DFT results

## rhombohedral Pb1 Pt3 S1 Sn1 Te1 [R3m], superlattice with 2/2 periodicity
PBE results
density: 10.97 g/cm³
mean distance to the nearest neighbour: 2.537 Å
lattice constant a: 6.274 Å
lattice constant c: 28.53 Å
mean distance from Pb to its 6 nearest neighbours: 3.127 Å
mean distance from Sn to its 6 nearest neighbours: 2.986 Å

## monoclinic Al1 Ga1 In1 P3 [Pc], superlattice with 2/2 periodicity
PBEsol results
density: 3.853 g/cm³
mean distance to the nearest neighbour: 2.383 Å
lattice constant a: 9.696 Å
lattice constant b: 7.912 Å
lattice constant c: 6.841 Å
β of the conventional cell: 90.04 °

## orthorhombic Ta1 V1 [Cmmm], superlattice with 1/1 periodicity
PBE results
density: 11.97 g/cm³
mean distance to the nearest neighbour: 2.711 Å
lattice constant a: 3.216 Å
lattice constant b: 4.582 Å
lattice constant c: 4.365 Å
mean distance from V to its 8 nearest neighbours: 2.755 Å

## WGe2 [I4/mmm]
LDA results
density: 12.47 g/cm³
mean distance to the nearest neighbour: 2.655 Å
lattice constant a: 3.283 Å
lattice constant c: 8.133 Å
mean distance from Ge to its 10 nearest neighbours: 2.697 Å
expt.: density 12.1 g/cm³ (MoSi2 type, X-ray density, Ge-rich limit of homogeneity range, X-ray powder diffraction), a = 3.32, c = 8.192 Å (β, C11b MoSi2-type, high-pressure synthesised phase)

## trigonal C2 N2 Ta2 Ti1 W1 [P3m1], superlattice with 2/2 periodicity
PBE results
density: 12.34 g/cm³
mean distance to the nearest neighbour: 2.207 Å
lattice constant a: 2.984 Å
lattice constant c: 22.55 Å
mean distance from Ti to its 6 nearest neighbours: 2.178 Å
mean distance from W to its 6 nearest neighbours: 2.233 Å

## tetragonal Pb2 S1 Se2 Sn2 Te1 [P4/mmm], superlattice with 2/2 periodicity
r2SCAN results
density: 6.904 g/cm³
mean distance to the nearest neighbour: 3.001 Å
lattice constant a: 4.357 Å
lattice constant c: 24.56 Å
mean distance from Te to its 6 nearest neighbours: 3.123 Å
mean distance from S to its 6 nearest neighbours: 3.032 Å

## SbTaC2 [P63mc]
r2SCAN+D3(BJ) results
density: 7.356 g/cm³
mean distance to the nearest neighbour: 2.096 Å
lattice constant a: 3.378 Å
lattice constant c: 14.93 Å
mean distance from Ta to its 4 nearest neighbours: 2.047 Å

## monoclinic Ag1 Au1 Co4 Zn2 [P2_1/m], superlattice with 2/2 periodicity
LDA results
density: 11.31 g/cm³
mean distance to the nearest neighbour: 2.492 Å
lattice constant a: 4.416 Å
lattice constant b: 2.642 Å
lattice constant c: 16.92 Å
β of the conventional cell: 93.26 °

## monoclinic P2 Pb1 Sn1 [P2/m], superlattice with 1/1 periodicity
PBE results
density: 5.657 g/cm³
mean distance to the nearest neighbour: 2.449 Å
lattice constant a: 7.305 Å
lattice constant b: 4.226 Å
lattice constant c: 7.375 Å
β of the conventional cell: 90.35 °

## CoPdNi2Ge2Si2 [Pm], 1 + 1 superlattice
PBEsol results
density: 7.713 g/cm³
mean distance to the nearest neighbour: 2.321 Å
lattice constant a: 5.336 Å
lattice constant b: 3.328 Å
lattice constant c: 5.870 Å
β of the conventional cell: 90.36 °

## Ga1 Sb1
PBE results
density: 5.300 g/cm³
mean distance to the nearest neighbour: 2.691 Å
lattice constant a: 6.214 Å
mean distance from Sb to its 4 nearest neighbours: 2.691 Å
expt.: density 5.6137 g/cm³ (single crystal, 298 K), a = 6.096 Å (zincblende, 298 K)

## tetragonal Cd2 Se1 Te1 [P4/mmm], superlattice with 3/3 periodicity
PBE results
density: 6.801 g/cm³
mean distance to the nearest neighbour: 2.874 Å
lattice constant a: 4.196 Å
lattice constant c: 17.95 Å
mean distance from Te to its 6 nearest neighbours: 3.028 Å
mean distance from Se to its 6 nearest neighbours: 2.923 Å